Computed values

| formula | theory | remark | result |
|---|---|---|---|
| a-ZnO–Ga$_{2}$O$_{3}$–SnO$_{2}$ (86 mol% ZnO, 7.5 mol% Ga$_{2}$O$_{3}$, 6.5 mol% SnO$_{2}$) | r²SCAN | a learned potential made the glass | DC dielectric constant 12.4 |
| a-Lu$_{2}$O$_{3}$–ZrO$_{2}$–Ta$_{2}$O$_{5}$ (33.1 mol% Lu$_{2}$O$_{3}$, 62.1 mol% ZrO$_{2}$, 4.8 mol% Ta$_{2}$O$_{5}$) | r²SCAN | a learned potential made the glass | DC dielectric constant 18.0 |
| a-Zr$_{0.64}$Si$_{0.2}$Hf$_{0.16}$O$_{1.58}$N$_{0.28}$ | r²SCAN with HSE06's shift | a learned potential made the glass | calculated optical band gap E$_{g}$ from the Tauc plot 4.11 eV; index of refraction at 633 nm 2.164 |
| amorphous Ge25As24Se37.7Te13.3 | a learned potential | - | density ρ 4.521 g/cm³; total atom concentration 32.86 atoms/nm³; average coordination number 2.765 |
| amorphous Sb34Te50Se16 | r²SCAN+rVV10 | a learned potential made the glass | density ρ 5.728 g/cm³; tensile modulus 20.3 GPa; average coordination number 2.61; mean bond length ⟨d⟩ 2.834 Å; energy of formation ΔE$_{f}$ -0.0329 eV atom⁻¹ |
| a-ZnO-In$_{2}$O$_{3}$-SnO$_{2}$ (molar ratio 66.7:11.1:22.2) | r²SCAN+rVV10 | a learned potential made the glass | density ρ 6.224 g/cm³; tensile modulus 105 GPa; mean cation coordination number 4.86; mean bond length ⟨d⟩ 2.052 Å; energy of formation ΔE$_{f}$ -1.66 eV atom⁻¹ |
| a-ZrO$_{2}$–WO$_{3}$ (75 mol% ZrO$_{2}$, 25 mol% WO$_{3}$) | r²SCAN | a learned potential made the glass | DC dielectric constant 19.6 |
| amorphous In45Sn32Zn23 oxide | r²SCAN | a learned potential made the glass | DC dielectric constant 15.1 |
| a-HfO$_{2}$-SiO$_{2}$ (molar ratio 51:49) | r²SCAN | a learned potential made the glass | DC dielectric constant 9.21 |
| a-Ge$_{37}$As$_{29}$Se$_{34}$ (at.%) | r²SCAN with HSE06's shift | a learned potential made the glass | index of refraction at 1550 nm 3.866 |
| a-La$_{2}$O$_{3}$–Ta$_{2}$O$_{5}$–TiO$_{2}$–GeO$_{2}$ (23.9 mol% La$_{2}$O$_{3}$, 21 mol% Ta$_{2}$O$_{5}$, 29 mol% TiO$_{2}$, 26.1 mol% GeO$_{2}$) | r²SCAN | a learned potential made the glass | DC dielectric constant 19.1 |
| a-Ga$_{15}$Se$_{85}$ (at.%) | r²SCAN with HSE06's shift | a learned potential made the glass | index of refraction at 1550 nm 2.751 |
| a-Sn$_{15}$As$_{22}$Sb$_{27}$Te$_{36}$ (at.%) | r²SCAN+rVV10 | a learned potential made the glass | density ρ 5.906 g/cm³; tensile modulus 27.6 GPa; average coordination number 2.93; mean bond length ⟨d⟩ 2.832 Å; energy of formation ΔE$_{f}$ 0.00396 eV atom⁻¹ |
| a-SnO$_{2}$–In$_{2}$O$_{3}$–SiO$_{2}$ (76.6 mol% SnO$_{2}$, 14.3 mol% In$_{2}$O$_{3}$, 9.1 mol% SiO$_{2}$) | r²SCAN+rVV10 | a learned potential made the glass | density ρ 6.283 g/cm³; tensile modulus 120 GPa; mean cation coordination number 5.66; mean bond length ⟨d⟩ 2.063 Å; energy of formation ΔE$_{f}$ -1.84 eV atom⁻¹ |
| a-In$_{2}$O$_{3}$–SiO$_{2}$–SnO$_{2}$–Al$_{2}$O$_{3}$ (25.7 mol% In$_{2}$O$_{3}$, 34.2 mol% SiO$_{2}$, 34.2 mol% SnO$_{2}$, 5.9 mol% Al$_{2}$O$_{3}$) | r²SCAN with HSE06's shift | a learned potential made the glass | calculated optical band gap E$_{g}$ from the Tauc plot 3.00 eV; index of refraction at 633 nm 1.887 |
| a-Si$_{0.5}$Y$_{0.33}$Al$_{0.17}$O$_{1.03}$N$_{0.48}$ | r²SCAN | a learned potential made the glass | DC dielectric constant 10.8 |